DFT results

C on O's site in hexagonal La2O3 (P-3m1) (net spin 0 μB at charge +4 and 1 μB at charge +3, in a metastable form at charge +3) was studied in HSE06 hybrid DFT (remark: it has rearranged away from the named sites; one charge is never the lowest (negative U); an unsure charge correction; such barriers missed their lab check, and real ones can be far lower), where its non-radiative electron-capture barrier by Marcus theory, starting from charge state +4 equals 0.03 eV. Within r2SCAN meta-GGA, 4H-SiC (P63mc) with Pb on 1.56% of the C sites (7.6×10²⁰ cm⁻³) (periodic array of neutral dopants, site beside 4 Si (hexagonal), at the undoped r2SCAN lattice, site symmetry 3m, no spin-orbit coupling) (remark: not checked against measurements; another form is close in energy, and other methods may prefer it) is found to have a calculated mean energy of the in-gap dopant band (VBM = 0) of 0.94 eV, a calculated lowest energy of the dopant-induced band in the gap, referenced to the top of the valence band of 0.73 eV, a calculated in-gap impurity band top (VBM = 0) of 1.27 eV, an electron filling of the in-gap dopant band of 100 %, a Pb character of the in-gap impurity band of 31 % and a contribution of the atoms neighboring Pb to the in-gap impurity band of 21 %.